Simulation summary

1. an isolated pair of neutral Lu atoms, lowest electronic state found, the interaction energy over the bare nuclei's repulsion: scalar-relativistic r²SCAN (remark: not checked against measurements) screening function at an interatomic distance of 1.5 Å 0.000519, screening function at an interatomic distance of 1.6 Å 0.000360, screening function at an interatomic distance of 1.8 Å 0.000175, screening function at an interatomic distance of 2 Å 7.92e-05, screening function at an interatomic distance of 2.2 Å 2.37e-05, screening function at an interatomic distance of 2.4 Å -1.12e-05
2. isolated Os⁰–Tl⁰ atom pair, interaction energy as a fraction of the bare internuclear repulsion, lowest state identified: scalar-relativistic r²SCAN (remark: not checked against measurements) screening function at an interatomic distance of 1 Å 0.00397, screening function at an interatomic distance of 1.1 Å 0.00278